CaPtF6 [P-31c]; DFT (r2SCAN); strongest infrared line wavenumber: 567 cm^-1; IIR of the strongest band: 481 km/mol; IR intensity summed over all modes: 1954 km/mol; highest longitudinal-optic (LO) polar mode frequency: 648 cm^-1